compound  symmetry  functional  remark  E_mix (ref. TaOI₂ and NbOI₂, both C2/m) [meV/atom]
NbTaO₂I₄  Cm  MACE-MPA-0+D3(BJ) (machine-learned potential)  doubtful: the cell and its end members may not have kept one structure  0.752